DFT results

HfSn(PO4)2 (space group #12) by r2SCAN → d_NN(P–O) 1.50 angstrom, d_NN(Hf–O) 2.02 angstrom, d_NN(Sn–O) 2.46 angstrom
SrCaZnSn (space group #216) by r2SCAN → d_NN(Ca–Zn) 3.36 angstrom, d_NN(Sr–Sn) 3.36 angstrom
(H3O)CF3SO3 (space group #14) by r2SCAN+rVV10 → d_NN(H–O) 1.00 angstrom, d_NN(C–F) 1.33 angstrom, d_NN(S–O) 1.45 angstrom
Li4MnSc3S8 (space group #166) by r2SCAN → d_NN(Mn–S) 2.51 angstrom, d_NN(Sc–S) 2.57 angstrom, d_NN(Li–S) 2.62 angstrom
Mg7Bi (space group Fm-3m) by r2SCAN → d_NN(Mg–Bi) 3.21 angstrom, NN Mg–Mg separation 3.21 angstrom
Ca3BiP (space group #127) by r2SCAN+rVV10 → d_NN(Ca–P) 2.73 angstrom, d_NN(Ca–Bi) 3.33 angstrom
Rb2CrU2S6 (space group #12) by r2SCAN+rVV10 → d_NN(Cr–S) 2.48 angstrom, d_NN(U–S) 2.70 angstrom, d_NN(Rb–S) 3.30 angstrom
Ga12Al6Ge (space group #148) by r2SCAN → d_NN(Ga–Al) 2.62 angstrom, d_NN(Ga–Ge) 2.67 angstrom
KUSe2Cl (space group P21/m) by r2SCAN+rVV10 → d_NN(U–Cl) 2.62 angstrom, d_NN(U–Se) 2.78 angstrom, d_NN(K–Cl) 3.09 angstrom
LaCu9Al2 (space group #141) by r2SCAN → d_NN(Cu–Al) 2.47 angstrom, d_NN(La–Cu) 3.21 angstrom
Sr2Ir (space group #225) by r2SCAN → d_NN(Sr–Ir) 3.12 angstrom
TiNi5Sb (space group #123) by r2SCAN → NN Ni–Ni separation 2.52 angstrom, d_NN(Ti–Ni) 2.52 angstrom, d_NN(Ni–Sb) 2.57 angstrom
Nb3InC (space group #63) by r2SCAN → d_NN(Nb–C) 2.15 angstrom, d_NN(Nb–In) 2.89 angstrom
RbSrZnCl5 (space group #15) by r2SCAN+rVV10 → d_NN(Zn–Cl) 2.27 angstrom, d_NN(Sr–Cl) 2.75 angstrom, d_NN(Rb–Cl) 3.11 angstrom
Sr2LaGa4 (space group Immm) by r2SCAN → NN Ga–Ga separation 2.47 angstrom, d_NN(Sr–Ga) 3.28 angstrom, d_NN(La–Ga) 3.39 angstrom
V2CrIr5 (space group #55) by r2SCAN → d_NN(V–Ir) 2.63 angstrom, d_NN(Cr–Ir) 2.65 angstrom
CdGa2Se2S2 (space group C2) by r2SCAN+rVV10 → d_NN(Ga–S) 2.29 angstrom, d_NN(Ga–Se) 2.40 angstrom, d_NN(Cd–S) 2.54 angstrom
ordered Pt3Ga0.5Al0.5 (space group #123) by r2SCAN → d_NN(Pt–Al) 2.74 angstrom, NN Pt–Pt separation 2.74 angstrom, d_NN(Pt–Ga) 2.76 angstrom
Sc5Ni4Ru (space group #123) by r2SCAN → d_NN(Sc–Ni) 2.72 angstrom, d_NN(Sc–Ru) 2.73 angstrom
CrMnB (space group #70) by r2SCAN → NN B–B separation 2.12 angstrom, d_NN(Mn–B) 2.18 angstrom, d_NN(Cr–B) 2.20 angstrom
Sc2AgAu (space group #225) by r2SCAN → d_NN(Sc–Ag) 2.94 angstrom, d_NN(Sc–Au) 2.94 angstrom
C18H28CoF6O6 (space group #2) by r2SCAN+rVV10 → d_NN(H–O) 0.98 angstrom, d_NN(H–C) 1.08 angstrom, d_NN(C–O) 1.26 angstrom, d_NN(C–F) 1.34 angstrom, NN C–C separation 1.38 angstrom, d_NN(Co–O) 2.01 angstrom
CuP2O6 (space group #15) by r2SCAN → d_NN(P–O) 1.48 angstrom, d_NN(Cu–O) 1.92 angstrom
ordered Ba0.5Sr0.5Sb (space group #189) by r2SCAN+rVV10 → NN Sb–Sb separation 2.88 angstrom, d_NN(Sr–Sb) 3.41 angstrom, d_NN(Ba–Sb) 3.50 angstrom